formula & case & method & remark & energy change on adsorption of the intact reactant (negative if bound) [eV] & reaction energy from separated reactants to product at the most favorable site found [eV] \\
\hline
amorphous SiO$_2$ with a surface Si-CH$_3$ density of 4.1 nm⁻² & etch step (*O)2Si(CH3)2 + H2O(g) → (*O)Si(CH3)2(OH) + *OH (H2O breaking the Si-O back bond), at the Si atom initially bonded to two O (1.64, 1.65 Å) and two C (1.84, 1.85 Å), 1.64 Å bond cleaved, 1.45 nm² surface cell & HSE06-D3(BJ)//r2SCAN+rVV10 & not checked against measurements; one patch of a glass that a learned potential made; one site of one small amorphous model & -0.41 & -0.81 \\